First-principles data

Calculations on Hg on Si's site in 4H-SiC [P63mc] (4H polytype, charge 0, spin 1, on the hexagonal site of Si, about Cs symmetry, nucleus: C with 3 Si at 1.84 to 1.86 Å and 1 Hg at 2.19 Å, 3.54 Å from the atom with the most spin, mean of 2 alike) with hybrid DFT (HSE06) yield a smallest-magnitude principal value of the ¹³C hyperfine tensor of 0.33 MHz, a ¹³C hyperfine tensor eigenvalue with the second-largest absolute value of -2.79 MHz, a largest-magnitude principal value of the ¹³C hyperfine tensor of 50.0 MHz and a core-polarization contribution to the ¹³C isotropic hyperfine coupling constant of -21.6 MHz.

Calculations on an O atom (bonded to 1 In, 2 Ga and 1 Zn; to 2 Ga and 1 Zn without the defect; 3.82 Å from the defect) at interstitial H (charge -1; as a hydroxyl; nearest metals In at 2.6 Å, In at 2.6 Å, Ga at 2.7 Å, Ga at 2.8 Å and Ga at 3.0 Å) in non-crystalline In–Ga–Zn oxide with [In]:[Ga]:[Zn] = 1:2:1 with DFT (r2SCAN) (remark: not checked against measurements; a learned potential made the glass; metals trap two of the electrons, and in HSE06 such forms are almost never as stable as charge +1; includes a lasting rearrangement of the glass; without the cell's charged background, about 0.2 eV higher per unit of positive charge; with the core hole its sign may differ) yield an O 1s BE shift (initial state only) vs. mean O BE of the defect-free film of 0.03 eV and an O 1s binding energy shift in the initial-state approximation, relative to the same atom without the defect of 0.16 eV.